[r2SCAN meta-GGA] SrMg5 in No. 191: ratio of the second-greatest to the greatest of the three principal plasma energies = 0.90, share of sunlight that a flat surface absorbs = 24 %, transmittance of daylight through a film 10 nm thick = 28 %, plasmonic quality −ε1/ε2 at 350 nm = 2.33, reflectance at 350 nm = 77 %, contrast of the reflectance between polarisations at 350 nm = 3 points
[r2SCAN meta-GGA] Al10Si2P7 in No. 119: ratio of the second-greatest to the greatest of the three principal plasma energies = 1, share of sunlight that a flat surface absorbs = 69 %, transmittance of daylight through a film 200 nm thick = 6 %, plasmonic quality −ε1/ε2 at 555 nm = 0.00, reflectance at 555 nm = 31 %, contrast of the reflectance between polarisations at 555 nm = 1 points
[r2SCAN meta-GGA] delta′-Ti2N in I41/amd: ratio of the second-greatest to the greatest of the three principal plasma energies = 1, share of sunlight that a flat surface absorbs = 43 %, transmittance of daylight through a film 10 nm thick = 23 %, plasmonic quality −ε1/ε2 at 633 nm = 0.01, reflectance at 633 nm = 54 %, contrast of the reflectance between polarisations at 633 nm = 5 points
[r2SCAN meta-GGA] CuAl4 in No. 65: ratio of the second-greatest to the greatest of the three principal plasma energies = 0.96, share of sunlight that a flat surface absorbs = 18 %, transmittance of daylight through a film 10 nm thick = 12 %, plasmonic quality −ε1/ε2 at 350 nm = 1.90, reflectance at 350 nm = 80 %, contrast of the reflectance between polarisations at 350 nm = 2 points